Calculated properties

[r2SCAN meta-GGA] amorphous InGaZnO4 of low density (4.75 g/cm³), O atom (bonded to 2 In and 1 Ga; 2.94 Å from the defect) at an O vacancy holding two H (charge +2; as one H on metal and a hydroxyl; the missing O was bonded to 1 In, 1 Ga and 1 Zn; nearest metals Ga at 1.8 Å, In at 2.1 Å, Zn at 2.6 Å, Ga at 3.1 Å and Zn at 3.8 Å) (remark: not checked against measurements; a learned potential made the glass; without the cell's charged background, about 0.2 eV higher per unit of positive charge; with the core hole its sign may differ): ΔE_B(O 1s, initial state) with respect to the pristine-film O average = 0.47 eV, initial-state O 1s core-level binding energy shift relative to the same atom in the defect-free structure = 0.39 eV
[ωB97M-V//ωB97X-D3(BJ)] dissociation of gaseous SeOF4⁺ into SeF4 and O⁺ (remark: not checked against measurements): dissociation energy D_0 = 3.36 eV
[r²SCAN on HSE06 geometries] m-hafnium dioxide, Au-for-Hf substitution, charge -2, spin 1/2, about C1 symmetry, nucleus: Au with 4 O at 2.06 to 2.23 Å, part of the defect and with the most spin: net spin within the atom's Voronoi cell = 0.522 electrons
[r²SCAN (VASP)] carbon (C) in Fd-3m, B on C's site at the intrinsic stacking fault on (111), net charge -1 e: net atomic charge of B from Bader analysis, site nearest the fault plane = 2.0 e, minimum B–C separation for the site nearest the fault plane = 1.584 Å, off-site shift Δr(B) at the site closest to the fault = 0.00 Å, boron Bader net charge away from the fault (bulk-like site) = 2.0 e, shortest B–C bond length far from the fault = 1.579 Å, B off-site displacement (far from the fault plane) = 0.00 Å
[r2SCAN meta-GGA] amorphous In-Ga-Zn oxide (In:Ga:Zn = 4:1:1), O atom (bonded to 3 In; to 4 In without the defect; 1.87 Å from the defect) at an O vacancy (charge +2; the missing O was bonded to 2 In and 1 Ga; nearest metals In at 2.1 Å, In at 2.2 Å, Ga at 2.2 Å, In at 3.2 Å and In at 3.9 Å) (remark: not checked against measurements; a learned potential made the glass; without the cell's charged background, about 0.2 eV higher per unit of positive charge; with the core hole its sign may differ): ΔE_B(O 1s, initial state) with respect to the pristine-film O average = 0.15 eV, initial-state O 1s core-level binding energy shift relative to the same atom in the defect-free structure = 0.41 eV
[transition-state theory on RPBE//r²SCAN+rVV10] amorphous SiO2 with an areal OH density of 4.1 groups/nm², reaction O-H* + O-AlMe2* → (O)2AlMe* + CH4 (later ligand exchange; following O-H* + AlMe3 → O-AlMe2* + CH4; the grafted Al is bonded to one O and one OH of the surface), 1.45 nm² supercell (remark: r2SCAN+rVV10 missed its lab check on barriers; a higher saddle may lie on the way; one patch of a glass that a learned potential made): base-10 logarithm of the barrier-crossing rate constant in s⁻¹ at 100 °C = 4.9, base-10 logarithm of the barrier-crossing rate constant in s⁻¹ at 200 °C = 6.5, base-10 logarithm of the barrier-crossing rate constant in s⁻¹ at 300 °C = 7.5, base-10 logarithm of the barrier-crossing rate constant in s⁻¹ at 400 °C = 8.2
[r²SCAN with HSE06 band edges + a polaron self-interaction correction] wurtzite GaN in P63mc, Ti on Ga's site (remark: such peaks were too low in GaN; this method missed its lab check on levels): emission maximum assuming radiative hole capture by a center of charge 0 = 2.37 eV
[rev-vdW-DF2 on r²SCAN+rVV10 geometries] hydrogenated amorphous silicon carbide (a-SiC:H, 42 at.% H, Si40C44H60 cell), one HCl molecule (remark: not checked against measurements; the glass is a bond-switching model; for the intact gas, which may also react with the glass; in some cells a lower path may be missing, or the gas reacts beyond the saddle): median permeation barrier over 5 cells (highest point on the lowest-barrier path through the glass, relative to the free gas) = 2.14 eV, median of E_TS − E_min for diffusion over 5 cells (TS: highest point of the easiest path through the glass, min: lowest-energy site) = 2.11 eV
[r²SCAN+rVV10] clean (111) facet of Cu, reaction [C2H3O2]* + AlMe2(OiPr) → Me* + [C2H3O2]AlMe(OiPr)* (AlMe2(OiPr) = isopropoxodimethylaluminium) at a full inhibitor layer of acetic acid (bound by AcOH → C2H3O2* + ½ H2; 6.7 per nm²), less one molecule per cell,, surface cell area 1.48 nm² (remark: not checked against measurements): transition-state energy relative to the separated reactants = -0.72 eV, E_TS − E_IS, with the adsorbed state as initial state (IS) = 0.64 eV, E(adsorbed products) − E(separated reactants) = -2.24 eV
[r2SCAN meta-GGA] V_O+H complex in a-InZnO with In:Zn = 1:2, -1 charge state, H–Zn bond lengths 1.60 Å and 1.69 Å, shortest H···O distance 2.65 Å (remark: a learned potential made the glass; this method's wavenumbers just missed their lab check): highest hydrogen mode frequency, harmonic = 1667 cm-1, Bader charge of the hydrogen atom = -0.45 e
[r²SCAN+rVV10] antipolar Pbca ZrO2 (100) slab in vacuum (6 cation layers), Miller indices referred to a 10.1 × 5.3 × 5.1 Å cell, under +1.5% biaxial strain, clean surfaces (remark: the same calculation in HSE06 missed its lab check; the k-mesh can miss a band edge): mean bulk-based ionization potential (IP) of the top and bottom surfaces = 7.87 eV
[RPBE ΔSCF on r²SCAN+rVV10 geometries] 1 ML H(fcc)/Ru(0001), Ti atom (in C8H25N4Ti, which has no bond to the surface; bonded to 4 N) of reacted Ti(NMe2)4 (turned into C8H25N4Ti (with H from the slab, with no bond to the surface)), at a coverage of 0.99/nm² (remark: its lab check passed, but had no case like this; its calibration, in a metal, may not carry over; other products may be lower; a charge-transfer final state, so the main line may lie higher; less sure for a transition metal in a compound): Ti 2p3/2 core-electron binding energy (CEBE) from E_F on a scale anchored to one measured line = 455.51 eV
[r2SCAN meta-GGA] wurtzite-type Al0.75Sc0.25N containing Si at 6.25% of cation sites and charge-balancing cation vacancies at 2.08% of cation sites, no applied stress, one SQS realization with cell contents Al32Sc12Si3N48: √(C_33^D/ρ) = 9.26 km/s
[r²SCAN+rVV10] Zn adatom on free-standing 1L 1H-WS2 with one top-face S atom exchanged for O, initial adsorption site, atom arriving from below: Q_B(Zn) = 0.06 e, Hirshfeld atomic spin moment, Zn = 0.00 μ_B, N↑ − N↓ = 0 μ_B, distance of closest approach between Zn and S atoms = 3.38 Å
[r²SCAN ΔSCF on HSE06 geometries] SiO2 with an underlying Si3N4 layer, N atom (bonded to 3 Si at 1.70 to 1.79 Å; 3.3 Å from the defect's centre; 3.7 Å into the amorphous Si3N4 from the interface) at an N vacancy (charge 0; spin moment 1 μB; 5.8 Å into the amorphous Si3N4 from the interface) in a stack (remark: atoms' shifts narrowly missed their lab check; one small model of the interface; the mean of any spin-split line; atoms move off their sites): N 1s chemical shift relative to the same atom in the absence of the defect = -0.26 eV
[r²SCAN+rVV10] NiCl2 (10-14) surface, top Ni atom (originally bonded to 5 Cl) carrying 2 hfac (the surface has 2 Cl fewer), 1.44 nm² supercell (remark: crowded by its periodic images): QTAIM charge of the Ni atom = 1.28 e, summed ligand Bader charge = -1.48 e, displacement of the Ni atom toward the vacuum = 0.30 Å, smallest bond length linking the nickel atom to the surface = 2.37 Å, number of unbroken bonds between the Ni atom and the surface = 3
[rev-vdW-DF2//r²SCAN+rVV10] AlN(0001) with 3/4 ML NH2 and 1/4 ML NH3 on the top-layer Al atoms, reaction N-H* + Ru(EtCp)(dmpd) → N-Ru(dmpd)* + EtCpH (Ru(EtCp)(dmpd) = (2,4-dimethylpentadienyl)(ethylcyclopentadienyl)ruthenium), surface cell area 1.00 nm² (remark: not checked against measurements; the polar slab has an unscreened field): E(adsorbed products) − E(separated reactants) = 2.17 eV, energy of the separated products relative to the separated reactants = 3.51 eV, ΔE, separated reactants → separated products, annealed surface = 0.70 eV, ΔE_des (gaseous product) = 1.33 eV
[r2SCAN meta-GGA] In-Ga-O in the amorphous phase (In:Ga at. ratio 3:1), In atom (with a share of the trapped electrons; neighbours O at 2.05, 2.19, 2.28 and 2.57 Å; nearest metal Ga at 2.56 Å; 3.24 Å from the defect) at interstitial H (charge -1; as a hydroxyl; nearest metals In at 2.7 Å, In at 2.7 Å, In at 2.7 Å, Ga at 2.8 Å and In at 3.2 Å) (remark: a learned potential made the glass; metals trap two of the electrons, and in HSE06 such forms are almost never as stable as charge +1; includes a lasting rearrangement of the glass): sphere-projected s population difference for the same atom (defective minus defect-free) = 0.15
[r2SCAN meta-GGA] Cl at the Σ9 (114)[1-10] symmetric tilt grain boundary in bcc Mo, most stable interstitial site, one solute atom per 0.84 nm² (remark: this method missed its lab check): solute binding energy relative to a substitutional site in bulk Mo, negative if bound = -2.60 eV
[harmonic transition-state theory on rev-vdW-DF2] cyclo[CCH2CH2CHCHCHCH2CH]_ads → cyclo[CCCH2CH2CHCHCHCH2]_ads + H_ads at the Al/Ir-terminated IrAl(110) surface (remark: this method missed its lab check on barriers): log10 k_f(200 °C) in s⁻¹ = 13.0, log10 k_f(300 °C) in s⁻¹ = 13.1, log10 k_f(400 °C) in s⁻¹ = 13.1, log₁₀(k_−1/s⁻¹), reverse step, per site with θ = 1 for each reacting adsorbate, T = 300 °C = 6.3
[r2SCAN meta-GGA] interstitial H in amorphous In-Ga oxide (In:Ga = 1:2), charge -1, with H bonded to Ga at 1.62 Å, In at 2.07 Å, and 2.32 Å from the nearest O (remark: a learned potential made the glass; this method's wavenumbers just missed their lab check): highest hydrogen mode frequency, harmonic = 1739 cm-1, Bader charge of the hydrogen atom = -0.48 e
[ωB97M-V//ωB97X-D3(BJ)] gaseous Co(SiH3)(CO)3, name: tricarbonyl(silyl)cobalt: relative electronic energy of the triplet (singlet = 0) = 0.33 eV
[RPBE//rev-vdW-DF2] H-transfer step from adsorbed CH2CNHCH to the Rh(111) surface, CH2CNHCH* → CH2CNHC* + H* (remark: not checked against measurements): Δ_rE for separately adsorbed species = 0.32 eV
[rev-vdW-DF2//r²SCAN+rVV10] O-substituted monolayer MoS2 (5.7 S replaced per nm², 2 O per replaced S), reaction S(surface) + O2(g) → 2 O(surface) + 1/2 S2(g), 1.40 nm² supercell (remark: not checked against measurements; a rebuilt layer, which a real surface needn't reach): mean ΔE_rxn from zero up to this coverage = -1.60 eV